Computed values

Q: What does HSE06+SOC give for p-type conduction in LaYCrN4 (space group P21/m)?
A: The Seebeck coefficient at 600 K (doping 1e+18 per cm³) is 685 μV/K, the Seebeck coefficient at 600 K (doping 1e+19 per cm³) is 487 μV/K, the Seebeck coefficient at 600 K (doping 1e+20 per cm³) is 290 μV/K and the Seebeck coefficient at 600 K (doping 1e+21 per cm³) is 104 μV/K.

Q: What does r2SCAN+rVV10 give for Rb2In2As2O (space group C2/m)?
A: The rms displacement along one axis at 0 K (Rb) is 0.053 Å, the rms displacement along one axis at 0 K (In) is 0.039 Å, the rms displacement along one axis at 0 K (As) is 0.045 Å and the rms displacement along one axis at 0 K (O) is 0.077 Å.

Task: estimate the DFT-HSE06 result for AgTiF5 (space group Immm).
Answer: electronic permittivity 2.48, refractive index 1.57, birefringence 0.087, reflectance below the gap 0.050 and electronic polarisability 8.69 Å³ per formula unit

Task: estimate the DFT-r2SCAN result for Ga 2p in ordered Ga0.875Al0.125P (space group F-43m) (reference: gallium, in space group 64).
Answer: binding energy from the valence band top 1116.43 eV, binding energy shift 0.03 eV, initial state part of the shift -0.65 eV and screening part of the shift 0.68 eV

Task: estimate the HSE06+SOC result for n-type carriers in scheelite-type rubidium perrhenate.
Answer: Seebeck coefficient at 900 K (doping 1e+18 per cm³) -800 μV/K, Seebeck coefficient at 900 K (doping 1e+19 per cm³) -602 μV/K, Seebeck coefficient at 900 K (doping 1e+20 per cm³) -404 μV/K and Seebeck coefficient at 900 K (doping 1e+21 per cm³) -213 μV/K

Task: estimate the DFT-r2SCAN result for InVO4 (indium orthovanadate) (space group Pnc2) (at 300 K).
Answer: cubic forces at classical thermal displacements percent of harmonic 14, four phonon percent of heat carrying phonons scattering 8 and tunnelling percent of conductivity 6

Task: estimate the r2SCAN+SOC result for PbNb3S6 (space group P63/mcm) (remark: The undoped crystal's own electrons and holes change the coefficient by 10 μV/K or more up to 10²¹ per cm³ at 300 K, up to 10²¹ at 600 K and up to 10²¹ at 900 K, and the second set's often at heavier doping and lower temperature too. Those values hang on the overlap, and on giving electrons and holes the same relaxation time. r2SCAN can close a real gap. HSE06 gives these bands no gap).
Answer: undoped conductivity over relaxation time (a, 300 K) 140 ×10¹⁸ per Ω m s, undoped conductivity over relaxation time (a, 600 K) 130 ×10¹⁸ per Ω m s, undoped conductivity over relaxation time (a, 900 K) 130 ×10¹⁸ per Ω m s, undoped conductivity over relaxation time (c, 300 K) 5.4 ×10¹⁸ per Ω m s, undoped conductivity over relaxation time (c, 600 K) 5.4 ×10¹⁸ per Ω m s and undoped conductivity over relaxation time (c, 900 K) 5.3 ×10¹⁸ per Ω m s

Q: What does DFT-r2SCAN give for Al2GeSe (space group I-42d)?
A: The rms displacement along one axis at 0 K (Al) is 0.055 Å, the rms displacement along one axis at 0 K (Ge) is 0.043 Å and the rms displacement along one axis at 0 K (Se) is 0.042 Å.

Task: estimate the DFT-r2SCAN result for HgCr2S4 (mercury thiochromite) (space group Fd-3m).
Answer: rms displacement along one axis at 0 K (Hg) 0.038 Å, rms displacement along one axis at 0 K (Cr) 0.041 Å and rms displacement along one axis at 0 K (S) 0.048 Å

Task: estimate the r2SCAN+SOC result for electrons in Sr(OH)2 (space group Pnma).
Answer: Seebeck coefficient at 600 K (doping 1e+18 per cm³) -487 μV/K, Seebeck coefficient at 600 K (doping 1e+19 per cm³) -291 μV/K and Seebeck coefficient at 600 K (doping 1e+20 per cm³) -119 μV/K

Task: estimate the DFT-r2SCAN result for Ca3WO6 (tricalcium tungstate) (space group R-3).
Answer: strongest infrared line 356 cm-1, strongest infrared line's intensity 3012 km/mol, total infrared intensity 9772 km/mol and highest polar longitudinal frequency 731 cm-1

Q: What does r2SCAN+rVV10 give for CuC2O2N2H10Cl2 (space group P-1)?
A: The highest mode slope is -3.4 cm-1/GPa, the highest mode Gruneisen parameter is -0.02, the least Gruneisen parameter of modes from 50 cm-1 is -0.04 and the bulk modulus is 21 GPa.

Task: estimate the DFT-r2SCAN result for Cu2In2SeS3 (space group C2) (at 300 K).
Answer: lattice thermal conductivity within one 100 nm grain (a) 2.9 W/(m K), lattice thermal conductivity within one 100 nm grain (b) 2.5 W/(m K) and lattice thermal conductivity within one 100 nm grain (c) 2.7 W/(m K)

Q: What does DFT-r2SCAN give for mullite-type Bi2Al4O9?
A: The specific heat at 300 K is 0.395 J/(g K).

Task: estimate the r2SCAN+SOC result for p-type conduction in SrAgSF (space group P4/nmm).
Answer: Seebeck coefficient at 900 K (doping 1e+18 per cm³) 748 μV/K, Seebeck coefficient at 900 K (doping 1e+19 per cm³) 550 μV/K, Seebeck coefficient at 900 K (doping 1e+20 per cm³) 351 μV/K and Seebeck coefficient at 900 K (doping 1e+21 per cm³) 155 μV/K

Task: estimate the DFT-r2SCAN result for D022 VNi3 (space group I4/mmm).
Answer: resistivity at 300 K (a) 14 μΩ cm and resistivity at 300 K (c) 13 μΩ cm